Simulation summary

Zr8TaW (space group P-1); r²SCAN; formation energy: 0.10 eV per atom
PbZn2SeTe2 (space group Cm); r²SCAN; formation energy: -0.51 eV per atom
Pb5S3Te2 (space group C2/m); HISS+SOC; theoretical band gap: 0.36 eV
Y3MgPt4Sb4 (space group P-43m); r²SCAN; formation energy: -1.20 eV per atom